Simulation summary

[r2SCAN+rVV10] rhombohedral PtTe(0001)/rhombohedral Ga2O3(0001) (remark: this method failed a lab check: work of separation): ideal work of separation (W_sep) = 0.51 J m-2
[r2SCAN+rVV10] Pm-3n V3Sb(110) on P-4m2 InGaAs2(100) [zincblende (110)] (remark: this method failed a lab check: work of separation): ideal work of separation (W_sep) = 3.63 J m-2
[r2SCAN+rVV10] rhombohedral MgTiO3(0001)/MoSi2-type OsAl2(101): ideal work of separation (W_sep) = 1.87 J m-2, minimum interfacial distance = 1.84 Å, potential step due to the interface dipole = -1.73 eV
[r2SCAN+rVV10] hexagonal NdGa2(10-11)/orthorhombic FeSi2(110) (remark: this method failed a lab check: work of separation): ideal work of separation (W_sep) = 2.44 J m-2
[r2SCAN+rVV10] trigonal Sb2Te(0001)/cubic Rb2PbCl6(111) (remark: this method failed a lab check: work of separation): ideal work of separation (W_sep) = 0.54 J m-2
[r2SCAN+rVV10] cubic ZnS(110)/cubic BaS(100): ideal work of separation (W_sep) = 0.40 J m-2, minimum interfacial distance = 2.36 Å, potential step due to the interface dipole = 1.59 eV
[r2SCAN+rVV10] cubic CaS(100)/trigonal CaZn2As2(10-11): ideal work of separation (W_sep) = 0.86 J m-2, minimum interfacial distance = 2.46 Å, potential step due to the interface dipole = -0.89 eV
[r2SCAN+rVV10] La(001) on B-ended Mo2B(001) (CuAl2 structure): separation work = 2.96 J m-2, work of adhesion W_ad (at most 2γ_metal) = 1.68 J m-2, contact angle (CA) = 0 °, vertical distance across the interface = 1.95 Å
[r2SCAN+rVV10] orthorhombic Ba2ZnSb2(110)/rhombohedral KYS2(0001): ideal work of separation (W_sep) = 0.70 J m-2, minimum interfacial distance = 3.18 Å, potential step due to the interface dipole = 2.34 eV
[r2SCAN+rVV10] orthorhombic Sr3As4(110)/hexagonal InN(11-20): ideal work of separation (W_sep) = 1.38 J m-2, minimum interfacial distance = 1.94 Å, potential step due to the interface dipole = -0.90 eV
[r2SCAN+rVV10] I4/mmm MoSi2(110) on Pm-3m LaMg(110): ideal work of separation (W_sep) = 2.68 J m-2, minimum interfacial distance = 2.68 Å, contact potential difference Φ(MoSi2) − Φ(LaMg) = 0.80 eV
[r2SCAN+rVV10] rhombohedral Sb2Te3(0001)/chalcopyrite AgAlTe2(101): ideal work of separation (W_sep) = 0.22 J m-2, minimum interfacial distance = 2.89 Å, potential step due to the interface dipole = -0.22 eV